MgZnO2 (Pmc21), chromium replacing zinc (Cr_Zn), an ordered alloy | hybrid DFT (HSE06) | nearest-neighbor Cr-O distance (charge state +2) 1.78 angstrom | magnitude of the Cr displacement from its lattice site for defect charge +2 0.02 angstrom | nearest-neighbor Cr-O distance (charge state +1) 1.88 angstrom | magnitude of the Cr displacement from its lattice site for defect charge +1 0.07 angstrom | nearest-neighbor Cr-O distance (charge state 0) 2.00 angstrom | magnitude of the Cr displacement from its lattice site for defect charge 0 0.13 angstrom
theta-alumina, interstitial hydrogen atom (H_i), charge +1, Cs symmetry | DFT (r2SCAN) | d(H–O) at the defect 0.974 angstrom | H···O distance from the defect H atom to the nearest acceptor it points toward 2.159 angstrom | net μ_spin 0 μ_B
reaction Pt(CH3)3Cp(g) + 8 (CH3)2NNH2(g) → Pt(s) + 8 CH3NCH2(g) + 8 HCN(g) + 15 H2(g) | ωB97M(2) with measured sublimation enthalpies (remark: the same calculation in ωB97M-V missed its lab check) | change in enthalpy on reaction, ΔH, at 298 K 9.42 eV
interstitial H in amorphous In-Mg-O with an In/Mg atomic ratio of 5/1, mean over 3 sites with 1 In + 1 Mg around the site, Fermi level at the conduction band minimum, against ½H2 | hybrid DFT (HSE06) (remark: a learned potential made the glass; not checked against measurements) | formation energy in charge state -1 (hydride configurations only for charge -1) 1.71 eV
Si0.5Ge0.5(100)-2×1 with one F saturating the dangling bond of each dimer atom, etch step (*Si)GeF3 + HF(g) → *SiH + GeF4(g) (HF breaking the last Ge-Si back bond; once the site has reacted with 2 F2), at the Ge that starts bonded to F at 1.70, F at 1.76, F at 1.76, F at 2.27 and Si at 2.37 Å, whose 2.37 Å bond breaks, 1.22 nm² cell | HSE06-D3(BJ)//r2SCAN+rVV10 (remark: r2SCAN+rVV10 missed its lab check on barriers; may include the relief of strain in an etched pit; one random arrangement of the alloy; other bonds change too) | reverse barrier from the adsorbed products 2.07 eV
pseudomorphic Cu_2ML/Mo(110) surface | r2SCAN+rVV10 (remark: the added element's arrangement is assumed) | E_vac − E_F 4.33 eV
dimerized Si(100)-(2×1) with one terminal Si-H bond per dimer atom, etch step (*Si)2(*SiH)SiH + H(g) → (*Si)2SiH2 + *SiH (H• breaking the Si-Si dimer bond; doped with P; P in place of a subsurface Si, two bonds from the site), 1.18 nm² cell | r2SCAN+rVV10 (remark: for very heavy doping, and the dopant's effect is uncertain by about 0.1 eV) | out-of-plane dipole change per cell with the reaction products still adsorbed (relative to the surface before reaction, positive outwards) -0.25 e Å
transition state of the gas-phase addition Nb((CH3)3CN)(N(CH3)2)3 + SiH2Cl2 → Nb(SiH2ClNC(CH3)3)(N(CH3)2)3Cl, singlet path | ωB97X-D3(BJ) | length of the breaking Si–Cl bond 2.39 angstrom | bond order (Mayer) of the Si–Cl bond undergoing cleavage 0.64 | Nb-Cl distance (forming bond) 3.44 angstrom | BO_Mayer(Nb–Cl) of the forming bond 0.22 | Si-N distance (forming bond) 1.79 angstrom | BO_Mayer(Si–N) of the forming bond 0.84